{"compound": "monoclinic Pr2S3F", "space_group": "No. 10", "method": "r2SCAN", "calculated density [g/cm3]": 5.10}
{"compound": "orthorhombic PtNaRbAs2", "space_group": "No. 57", "method": "r2SCAN", "magnetic moment per atom [μB/atom]": 0.00}